Bi on Mg's site in BiMgVO5 [P21/c] (in the growth that favours it most) was studied in r²SCAN with HSE06 band edges (remark: further charges may be stable), where its formation energy (charge +1, Fermi level at VBM) equals -1.91 eV and its formation energy (charge 0, Fermi level at VBM) equals 2.23 eV.

Within r²SCAN with HSE06 band edges, an O-for-F substitution in Ba3HfF10 [Cmcm] (site 8g at 0.16 0.6 0.25, in the growth that favours it most) is found to have a formation energy (charge +3, Fermi level at VBM) of -1.71 eV, a formation energy (charge +2, Fermi level at VBM) of -1.58 eV, a formation energy (charge +1, Fermi level at VBM) of -0.27 eV, a formation energy (charge 0, Fermi level at VBM) of 1.86 eV and a formation energy (charge -1, Fermi level at VBM) of 5.91 eV.

Within r²SCAN+rVV10, Ca4AgN [Cmcm] is found to have an exfoliation energy normalised by in-plane area of 57.6 meV/Å^2, an exfoliation energy E_exf of 159 meV atom⁻¹, an exfoliation energy for a more favorable stacking order of 66.4 meV/Å^2, a N(E_F) of the monolayer of 0.44 per eV per atom and a work function W of the 2D sheet of 3.05 eV.

The (100) surface of InVF4 [C2/c] (ending in half a plane of In over F) was studied in r²SCAN+U, where its direction-averaged surface stress (tensile positive) equals 0.3 N/m.

The (010) surface of CrNiAs2 [Pnnm] (ending in 2 As over Cr2Ni) was studied in r²SCAN, where its workfunction equals 4.94 eV.

The Cd self-interstitial in MgCdTe2 [P3m1] was studied in r²SCAN+rVV10 with HSE06 band edges (remark: further charges may be stable), where its trap level E_t − E_v (+2/+1) equals 0.93 eV, its trap depth E_c − E_t (+2/+1) equals 1.29 eV, its trap level E_t − E_v (+1/0) equals 1.28 eV and its trap depth E_c − E_t (+1/0) equals 0.94 eV.

Within HSE06, Hf on Si's site next to Hf on Si's site in beta-Si3N4 [P63/m] (remark: some electrons of Hf_Si–Hf_Si(-3) may be the host's own; shallow levels aren't counted) is found to have a minimum stable charge of -3 e.

A Te-for-Sb substitution in Rb2Sb2Se3S [P1] (site 1a at 0.57 0.44 0.99) was studied in DD-RSH-CAM, where its trap level E_t − E_v (+1/-1) equals 1.48 eV and its trap depth E_c − E_t (+1/-1) equals 1.18 eV.